Calculated properties

CaMn7O12 (space group Im-3) was studied in DFT-r2SCAN, where its theoretical density equals 5.14 g/cm³, its decomposition energy (negative if stable) equals -9 meV atom⁻¹, its energy of cohesion equals 5.17 eV per atom and its DOS at E_F equals 0.13 per eV per atom.